DFT results

compound	symmetry	theory	shear modulus G [GPa]	Young's modulus E [GPa]	Poisson's ratio ν	crystallographic density Dx [g/cc]	bulk modulus of elasticity [GPa]	A^U
GaAl2Te3	C2/m, #12	r²SCAN+rVV10	13.6	34.0	0.25	4.50	18.6	2.8